DFT results

rev-vdW-DF2 run on the reaction RhH* → Rh* + H* on Al/Rh-terminated RhAl(110) finished: Rh-H separation at the saddle point for the dissociating bond = 2.60 Å, magnitude of the imaginary vibrational wavenumber at the saddle point, slab kept rigid = 214 cm⁻¹, net QTAIM charge on the adsorbate in the transition state = -1.10 e, ZPE difference between transition state and initial state = -0.03 eV
rev-vdW-DF2 run on Rh–H bond cleavage in adsorbed RhH on Rh(111), leaving Rh* and H* finished: Rh-H separation at the saddle point for the dissociating bond = 2.30 Å, magnitude of the imaginary vibrational wavenumber at the saddle point, slab kept rigid = 295 cm⁻¹, net QTAIM charge on the adsorbate in the transition state = -0.07 e, ZPE difference between transition state and initial state = -0.04 eV